| formula | system | method | remark | BE(Cu 2p3/2) relative to the Fermi edge with single-line experimental calibration [eV] | Cu 2p3/2 BE shift from the substrate signal [eV] |
|---|---|---|---|---|---|
| pristine Cu(111) | surface Cu atom (bonded to 9 Cu, and to O of the adsorbate; 0.1 Å above the adsorbate-free surface's top heavy atom) beside intact adsorbed SiMe3(OH), surface coverage 1.14 nm⁻² | RPBE ΔSCF on r2SCAN+rVV10 geometries | its lab check passed, but had no case like this | 932.42 | -0.39 |